DFT results

Formula; Symmetry; Case; Functional; Longest center-to-vertex distance in the Ta coordination polyhedron [Å]; Strain along the (001) plane normal [%]
Ta2O5; Cmmm; +2% biaxial strain in the (001) plane; GGA-PBEsol; 2.240; -0.213